Calculated properties

At the PBEsol level, FeZrRbAs2 (I-4m2) (moments aligned ferromagnetically) shows a formation energy per atom of -0.50 eV/atom. At the r2SCAN level, RhHfGe (P-62m) (-2% biaxial strain parallel to (0001)) shows a lattice strain Δd/d0 of the (0001) planes of 2.212 %. According to r2SCAN, Ag4PbSb2 (R-3m) has a density of states within about 0.2 eV of the Fermi energy of 0.185 states/eV per atom. According to PBE+D3(BJ), NbLuP2I2 (Pm) (+1.5% biaxial strain parallel to (100)) has a cell volume per atom of 27.0 Å^3/atom.